First-principles data

Within PBEsol+U, a neutral Am vacancy in AmO2 (Fm-3m) (24-atom cell) (remark: doubtful) is found to have a density of states within about 0.4 eV of the Fermi level of 0.369 states/eV per atom and a spin polarisation near the Fermi level of 98.67 %.
KNa<sub>2</sub>P(100) (No. 59) (thickness t = 19.6 Å) was studied in LDA, where its electron affinity equals 3.28 eV.
AgZn<sub>4</sub> (No. 87) was studied in r²SCAN, where its volume equals 14.7 Å³/atom.
Cu substituting for Ir in L12 TiIr3 (Pm-3m) (1 in 24) was studied in HSE06, where its substitution energy equals 1.06 eV.